formula	space group	theory	result	lab value
CdSnO3	R32	MACE-MPA-0 (machine-learned potential)	C44 45.89 GPa; Poisson's ratio (Hill) 0.346; longitudinal wave velocity of the polycrystalline aggregate 5.388 km/s; S-wave velocity of the polycrystalline material 2.611 km/s; Debye temperature derived from elastic moduli 368.1 K	CdSnO3 (perovskite structure, Pnma): longitudinal speed of sound 6.33 km/s (polycrystal), transverse speed of sound 3.38 km/s (polycrystal)
rhombohedral ordered In0.4Ga0.6P	R3m	SevenNet-l3i5 (machine-learned potential)	C44 31.01 GPa	-